Simulation summary

Crystal, System, Theory, Remark, "Diagonal component of the isotropic elastic dipole tensor, P11 = P22 = P33 (charge state +2, EF at VBM, positive for lattice expansion) [eV]"
Ge, "As_{Ge}-As_{Ge}, lowest formation energy configuration for each q", DD-r2SCAN, the pair may not be bound, 3.2